## TlAlPAs (P3m1), Sn substituting for As (next to 1 Al and 3 Tl), 12.5% Sn
GGA-PBE results
remark: doubtful: the moment doesn't fit the electron count, so bands are partly filled on this k-mesh
total magnetization of the cell: 0.666 μB
largest local magnetic moment (spin contribution): 0.074 μB